{"formula": "amorphous multicomponent oxide with In, Ga and Zn cations in a mole ratio of 5:1:6", "case": "O atom (bonded to 1 In, 1 Ga and 2 Zn at 1.84 to 2.38 Å), melt-quench model no. 1, without defects", "xc": "r2SCAN with semicore states", "remark": "such values missed their lab check; a learned potential made the glass", "¹⁷O quadrupolar coupling constant C_Q [MHz]": -3.66}
{"formula": "Si(110), with one H on each top Si atom", "case": "etch step (*Si)(*SiH)2SiH + MeOH(g) → (*Si)(*SiH)2Si(OCH3) + H2(g) (MeOH replacing H), 1.25 nm² cell", "xc": "HSE06-D3(BJ)//r2SCAN+rVV10 with a CCSD(T) cluster correction", "remark": "r2SCAN+rVV10 missed its lab check on barriers", "activation energy from the adsorbed state [eV]": 1.76, "barrier height relative to the separated reactants [eV]": 1.56, "reverse barrier from the adsorbed products [eV]": 2.28, "ΔE_overall (maximum of later-state minus earlier-state energy, incl. desorption) [eV]": 1.76}
{"formula": "MoSi2", "sg": "I4/mmm", "case": "cleavage on the (103) plane, C11b structure, cut between atomic planes 2.00 Å apart, with Mo and Si outermost on both sides", "xc": "PBEsol on rescaled r2SCAN geometries", "remark": "not checked against measurements; may be of another magnetic state", "relaxed work of separation W_sep in the 1×1 surface cell (both surfaces combined) [J/m2]": 5.11, "ideal work of separation W_sep to create two unrelaxed surfaces [J/m2]": 5.33, "ideal cleavage strength (rigid separation, estimated at the opening where the r2SCAN stress peaks) [GPa]": 44.2}
{"formula": "bare (0001) face of ruthenium", "case": "reaction Ru(EtCp)2 → C14H17Ru* + H* (by C-H scission; Ru(EtCp)2 = bis(ethylcyclopentadienyl)ruthenium) at a full inhibitor layer of hexanethiol (bound by HexSH → C6H13S* + ½ H2; 5.7 per nm²), less one molecule per cell,, A = 1.57 nm² per cell", "xc": "r2SCAN+rVV10", "atoms-in-molecules (AIM) charge of the reacting C atom at the transition state [e]": -0.17, "atoms-in-molecules (AIM) charge of the reacting H atom at the transition state [e]": -0.07}
{"formula": "amorphous In-Ga-Zn oxide (In:Ga:Zn = 4:2:3)", "case": "O atom (bonded to 1 In and 2 Ga at 1.82 to 2.09 Å), defect-free, quenched sample 5", "xc": "r2SCAN with semicore states", "remark": "such values missed their lab check; a learned potential made the glass", "¹⁷O quadrupolar coupling constant C_Q [MHz]": 5.74}
{"formula": "reaction Rh(Cp)* + O* → Rh* + cyclo[CH(O)CHCHCHCH]* on Rh(111)", "xc": "harmonic transition-state theory on r2SCAN+rVV10//rev-vdW-DF2", "remark": "the same calculation in rev-vdW-DF2 missed its lab check on barriers; the saddle is only one stage's, and another may be higher; DFT didn't follow the whole path; the slab's lower magnetic state isn't used", "log10 of the forward rate constant in site⁻¹ s⁻¹ at 200 °C and unit coverages": -11.6, "log10 of the forward rate constant in site⁻¹ s⁻¹ at 300 °C and unit coverages": -7.5, "log10 of the forward rate constant in site⁻¹ s⁻¹ at 400 °C and unit coverages": -4.6, "log10 of the reverse rate constant in s⁻¹ at 300 °C, per site at unit coverages": 3.5}
{"formula": "amorphous Ga₂O₃", "case": "O atom (bonded to 3 Ga; 2.61 Å from the defect) at interstitial H (charge -1; as H on metal; nearest metals Ga at 1.6 Å, Ga at 2.0 Å, Ga at 2.7 Å, Ga at 2.8 Å and Ga at 3.2 Å)", "xc": "LAK on r2SCAN geometries", "remark": "such values missed their lab check; a learned potential made the glass; usually not the lowest form at this charge", "¹⁷O quadrupolar coupling constant C_Q [MHz]": 6.69}
{"formula": "a-Al₂O₃", "case": "reaction Al-O + CH3OH → Al-OCH3 + H-O of one molecule with one Al-O bond, reaction at one typical 1.81 Å bond, where the attacked Al has 4 O ligands and the departing O binds 4 Al at 105°, 106° and 109° to that bond", "xc": "PBE0-D3(BJ) on r2SCAN+rVV10 geometries", "remark": "the same calculation in r2SCAN+rVV10 missed its lab check on reaction energies; a learned potential made the glass; other bonds change too; the search is unsure in glasses with a metal; includes a lasting rearrangement of the glass", "product-state energy with the free molecule plus empty glass as the zero of energy (negative = more stable) [eV]": 4.07}
{"formula": "amorphous multicomponent oxide with In, Ga and Zn cations in a mole ratio of 3:2:1", "case": "Zn atom (bonded to 6 O; to 4 O without the defect; 2.52 Å from the defect) at interstitial H (charge -1; as a hydroxyl; nearest metals Ga at 2.3 Å, Zn at 2.5 Å, Ga at 2.6 Å, In at 2.8 Å and In at 2.8 Å)", "xc": "HSE06 on r2SCAN geometries", "remark": "such values missed their lab check; a learned potential made the glass; metals trap two of the electrons, and in HSE06 such forms are almost never as stable as charge +1; includes a lasting rearrangement of the glass", "nuclear quadrupole coupling constant C_Q of ⁶⁷Zn [MHz]": -23.8}
{"formula": "zinc-blende GaAs", "sg": "F-43m", "case": "Ru on Ga's site", "xc": "r2SCAN with HSE06 band edges", "upper limit of the stable charge-state range [e]": 1}
{"formula": "Al,Ce-codoped polar orthorhombic (Pca2_1) HfO₂ with Al on 6.25% and Ce on 3.12% of the cation sites and compensating vacancies on 1.56% of the O sites", "case": "no applied stress, random alloy modelled by one Hf₂₉Al₂CeO₆₃ SQS, single-domain, axis convention: 1 the longest axis, 3 parallel to P on the fluorite-referenced branch", "xc": "r2SCAN+rVV10", "electronic (clamped-ion) part of the piezoelectric coefficient e33 [C m⁻²]": 0.57, "e33 (internal-strain contribution) [C m⁻²]": -2.13, "unrelaxed-ion elastic constant C33 [GPa]": 447}
{"formula": "magnesium at the Σ7 (321)[1̄11] symmetric tilt grain boundary in fcc copper", "case": "solute concentration at the boundary of 1 atom/0.96 nm²", "xc": "PBEsol", "remark": "only its sign in r2SCAN was checked against measurements", "Rice-Wang change in work of separation per solute atom, solute left in its as-cleaved position (negative if embrittling) [eV]": -0.04}
{"formula": "amorphous indium gallium zinc oxide (In:Ga:Zn = 3:1:1 in atomic ratio) with interstitial hydrogen", "case": "number of atoms: 168, sample index: 2, Fermi level: CBM, reference: ½H₂", "xc": "HSE06", "remark": "a learned potential made the glass; not checked against measurements", "formation energy of the most favorable site in the +1 charge state [eV]": -1.35, "formation energy E_f at the most favorable site for charge -1, with the -1 state restricted to the hydride [eV]": 1.01}
{"formula": "4H-SiC", "sg": "P63mc", "case": "Au on Si's site, on the hexagonal site of Si, net spin 2 μB at charge +1 and 3 μB at charge 0", "xc": "DD-r2SCAN", "remark": "such values missed their lab check", "full width at half maximum of the emission band at 0 K for electron capture at charge +1 [eV]": 0.33}
{"formula": "amorphous SiOCN with 11% H (modelled as Si40O40N18C10H14)", "case": "one NH3 molecule, at one cell's lowest site, centred 2.18 Å from the nearest atom of the undisturbed glass, closest contact N to H 2.12 Å, at rest", "xc": "r2SCAN+rVV10", "remark": "the glass is a bond-switching model", "7th highest harmonic frequency of the guest (host atoms fixed) [1/cm]": 350, "8th highest harmonic frequency of the guest (host atoms fixed) [1/cm]": 290, "9th highest harmonic frequency of the guest (host atoms fixed) [1/cm]": 160, "10th highest harmonic frequency of the guest (host atoms fixed) [1/cm]": 130, "11th highest harmonic frequency of the guest (host atoms fixed) [1/cm]": 80, "12th highest harmonic frequency of the guest (host atoms fixed) [1/cm]": 80}
{"formula": "zinc blende GeSi", "case": "Alᵢ defect", "xc": "HSE06 + a hydrogenic model with r2SCAN's band mass", "remark": "a lower state may be missing; may be too deep; this method missed its lab check", "(+1/0) charge transition level above the VBM [eV]": 1.07, "(+1/0) charge transition level below the CBM [eV]": 0.02}
{"formula": "polar orthorhombic (Pca21) ZrO₂ with Gd on 6.25% of the cation sites and compensating vacancies on 1.56% of the O sites", "case": "on a (001) polar-phase template at -3% epitaxial strain, in its own energetically favored orientation, one Zr₃₀Gd₂O₆₃ quasirandom configuration", "xc": "HSE06 on r2SCAN+rVV10 geometries", "remark": "not checked against measurements; 4f levels left out", "highest occupied level relative to that of the polar Pca2_1 film, aligned at the anions [eV]": -0.15, "conduction band minimum relative to that of the polar Pca21 film (aligned at the anions) [eV]": -0.30}
{"formula": "gaseous GeH2(NHMe2)", "case": "name: (dimethylamine)dihydridogermanium", "xc": "B2GP-PLYP-D3(BJ)//ωB97X-D3(BJ)", "remark": "not checked against measurements", "VIE [eV]": 7.65, "AIE [eV]": 6.98, "AEA to a weakly bound anionic complex of fragments [eV]": 0.09, "E(neutral) − E(anion) at the optimised anion geometry (weakly bound fragments) [eV]": 1.31}
{"formula": "gaseous iPrOH", "case": "name: isopropanol", "xc": "ωB97M-V//ωB97X-D3(BJ)", "positive-ion energy change on relaxing from the neutral's geometry [eV]": -0.46}
{"formula": "interstitial H near the interface of SiO2 on 4H-SiC(1-100)", "case": "5.6 Å into the amorphous SiO2 from interface 2, bonded to 1 O at charge +1, bonded to 1 Si at charge -1, Fermi level at the VBM of 4H-SiC, against H2 molecules", "xc": "HISS", "remark": "one site in one model; the H stays a proton, with its electrons on the stack's own atoms; not checked against measurements", "formation energy, charge state 0 [eV]": 2.27}
{"formula": "nitrogen incorporated in place of oxygen in an amorphous Ga-Zn-O network (Ga-to-Zn ratio of 1 to 5)", "case": "site: O, original coordination: 4 Zn (1.93, 1.95, 1.95, 2.02 Å)", "xc": "r2SCAN", "remark": "a learned potential made the glass; not checked against measurements, and a related check on crystals missed; a single hole may be bound too weakly; one site in one model; the holes would rather be in the valence band", "effective U of the defect [eV]": 0.84}
{"formula": "the gas-phase dissociative electron attachment e⁻ + InMe3(PH3) → InMe2(PH3)⁻ (as loosely held pieces) + CH3", "xc": "ωB97M-V//ωB97X-D3(BJ)", "remark": "not checked against measurements", "thermochemical onset at 0 K [eV]": 1.67}
{"formula": "the gas-phase ion-pair formation e⁻ + PI2 → PI⁺ + I⁻ + e⁻", "xc": "PBE0-D3(BJ)//ωB97X-D3(BJ)", "remark": "not checked against measurements", "thermochemical onset at 0 K [eV]": 7.85}
{"formula": "(101̄0) surface of β-Si₃N₄ with NH₂ and NH coverages of 4.5 and 4.5 nm⁻²", "case": "surface Si atom (bonded to 4 N; 2.9 Å below the surface's top heavy atom; one of 6 alike)", "xc": "r2SCAN on r2SCAN+rVV10 geometries", "Bader effective charge of silicon in the ground state [e]": 3.08, "Q_Bader of Si (final state, incl. core-hole charge) [e]": 3.07}
{"formula": "1T-HfS2", "sg": "P-3m1", "case": "F on S's site", "xc": "DD-RSH-CAM", "remark": "this charge state isn't settled", "F–Hf nearest-neighbour bond length for charge +1 [angstrom]": 2.30, "distance of the F atom from the lattice site, charge +1 [angstrom]": 0.68, "F–Hf nearest-neighbour bond length for charge 0 [angstrom]": 2.27, "distance of the F atom from the lattice site, charge 0 [angstrom]": 0.68}
{"formula": "Al(acac)Cl adsorbed on Al/Rh-terminated RhAl(110)", "case": "acac: acetylacetonate", "xc": "RPBE//rev-vdW-DF2", "remark": "the same calculation in rev-vdW-DF2 missed its lab check", "reaction energy of formation from solid aluminum and the gases CH₄, H₂O, HCl and H₂ [eV]": 3.45}
{"formula": "vapor-phase conversion of SiCl(CH₃)₃ and SiH₃ into Si(CH₃)₃ and SiH₃Cl by an abstraction mechanism", "xc": "transition-state theory with Eckart tunneling on ωB97M-V//ωB97X-D3(BJ)", "log10(k_∞/cm³ molecule⁻¹ s⁻¹) at 100 °C": -27.0, "log10(k_∞/cm³ molecule⁻¹ s⁻¹) at 200 °C": -24.1, "log10(k_∞/cm³ molecule⁻¹ s⁻¹) at 300 °C": -22.2, "log10(k_∞/cm³ molecule⁻¹ s⁻¹) at 400 °C": -20.8}
{"formula": "gas-phase dissociation OMCTS → C7H21O4Si4 (SMILES C[Si]1O[Si](C)(C)O[Si](C)(C)O[Si](C)(C)O1) + CH3", "case": "parent molecule: octamethylcyclotetrasiloxane", "xc": "r2SCAN-D4//ωB97X-D3(BJ)", "remark": "not checked against measurements", "BDE at 0 K [eV]": 3.78}
{"formula": "ISF on (111) in a chemically disordered fcc Ag₀.₉₁₇In₀.₀₈₃ alloy", "case": "in the absence of segregation", "xc": "r2SCAN", "remark": "rough", "fault-normal dilatation [angstrom]": 0.02}
{"formula": "one F adatom on a bare (001)-oriented surface of the tetragonal W₂N polymorph with the β-Mo₂N crystal structure", "xc": "rev-vdW-DF2", "remark": "not checked against measurements; the surface is metastable, as it has a lower form", "E_b of the adatom relative to the free atom (negative = bound) [eV]": -5.650}
{"formula": "CoAl", "sg": "Pm-3m", "case": "slip by 1/2[1-11] on (110), under 3% compressive strain along the plane's normal, counting the work against that constant stress", "xc": "LDA on r2SCAN geometries", "remark": "not checked against measurements", "γ_us (normal relaxation only) [mJ/m²]": 1777, "GSFE at full slip (normal relaxation only) [mJ/m²]": 1685}
{"formula": "gas-phase ion-pair formation e⁻ + Si(O)HMe → Si(O)Me⁺ + H⁻ + e⁻", "xc": "PBE0-D3(BJ)//ωB97X-D3(BJ)", "remark": "not checked against measurements", "thermochemical onset at 0 K [eV]": 11.08}